Simulation summary

formula & space group & case & functional & remark & result \\
\hline
SnInAgTe4 & I-4 & - & r2SCAN+SOC & - & calculated bandgap 0.7 eV \\
Bi5SbWO12 & P1 & ε_biax = +4.5% in the (010) plane & PBEsol & without LO-TO splitting & highest-frequency Γ mode without LO–TO splitting 807 1/cm \\
In8Au3Cu & Pm-3m & - & r2SCAN & - & formation energy per atom -0.3 eV/atom \\
PtCuPd4Fe2 & Cmmm & - & vdW-DF-cx & - & calculated bandgap 0.0 eV \\
Ba3SiSe3SO & Cm & - & PBEsol & - & VRH shear modulus G 15.14 GPa; isotropic Young's modulus in the Voigt–Reuss–Hill (VRH) scheme 39.88 GPa; maximum zone-centre vibrational frequency of the computational cell 849.9 1/cm; mixing energy relative to Ba3SiS4O and Ba3SiSe4O in the R3m structure -2.993 meV atom⁻¹; νH 0.317; vL (polycrystal) 3.487 km s⁻¹ \\
Pt2TiS2Se4 & P3m1 & ε_biax = -0.5% in the (0001) plane & r2SCAN+D3(BJ)-ATM & - & cell volume per atom 21 Å3/atom \\
InSnCu2Au2 & I4mm & - & MACE-MPA-0 (machine-learned potential) & - & formation energy per atom -0.1 eV/atom \\
CoSi2 & Cmce & - & PBEsol & - & electron-phonon coupling constant λ 0.159; mean free path of electrons at 300 K 19.95 nm \\
SnInNaO4 & I-4 & - & PBEsol & without LO-TO splitting & highest-frequency Γ mode without LO–TO splitting 704 1/cm \\
MgYAg2 & Fm-3m & - & r2SCAN & - & cell volume per atom 21 Å3/atom \\
SnCr2NiO6 & R3 & - & HSE06 & without LO-TO splitting & highest-frequency Γ mode without LO–TO splitting 680 1/cm \\
SnGe5Si2 & P3m1 & - & GFN1-xTB (tight binding) & - & density of states within about 0.2 eV of the Fermi energy 0.083 states/eV per atom \\
SnInNaF6 & P312 & - & HISS & - & effective mass of electrons 0.61 m_0 \\
LiZr3 & P63/mmc & - & HSE06 & without LO-TO splitting & highest-frequency Γ mode without LO–TO splitting 384 1/cm \\
ZnSnP2 & R3m & on the lattice of ZnSnAs2 & PBEsol & without LO-TO splitting & highest-frequency Γ mode without LO–TO splitting 297 1/cm \\
Ga2InPSb2 & P3m1 & constrained to the InGa2PAs2 lattice & r2SCAN+D3(BJ) & - & density of states within about 0.2 eV of the Fermi energy 0.077 states/eV per atom \\
CdCa3O4 & Cmmm & - & HSE06 & - & calculated bandgap 4.2 eV \\
Nb3Mo2WRu3Ni3 & P-1 & - & SevenNet-l3i5 (machine-learned potential) & - & vt (polycrystal) 1.493 km s⁻¹; elastic-constant Debye temperature TD 206.5 K \\
Cs2HgIBr3 & Immm & - & r2SCAN & - & softest optical mode frequency at q = 0 (negative if unstable) 14.83 1/cm; mean clamped-ion dielectric constant 3.756; long-wavelength refractive index n∞ averaged over polarisation directions 1.938 \\
TaMoWC3 & P-6 & - & PET-OMat-S (machine-learned potential) & - & VRH shear modulus G 207.3 GPa; isotropic Young's modulus in the Voigt–Reuss–Hill (VRH) scheme 514.0 GPa; elastic stiffness coefficient c11 580.3 GPa; elastic stiffness coefficient c12 180.3 GPa; elastic stiffness coefficient c13 168.8 GPa; elastic stiffness coefficient c33 791.4 GPa \\
Sn2O & P-3m1 & - & MS-B86bl & - & formation energy per atom -0.4 eV/atom \\
CSe2 & Pa-3 & - & rVV10 & - & softest optical mode frequency at q = 0 (negative if unstable) 25.75 1/cm \\
NbBiO4 & C2 & constrained to the BiVO4 lattice & DD-r2SCANH & - & onset energy of strong light absorption (abs. coeff. 10/μm) 6.442 eV; reflectance (589 nm) 12.23 %; index of refraction n for 589 nm light 2.076; imaginary part of the refractive index at 589 nm 0.000; index of refraction n for 193 nm light 3.064; imaginary part of the refractive index at 193 nm 0.123 \\
ScLi3As2 & P-3m1 & constrained to the Li3GdAs2 lattice & PET-OMat-S (machine-learned potential) & without LO-TO splitting & highest-frequency Γ mode without LO–TO splitting 417 1/cm \\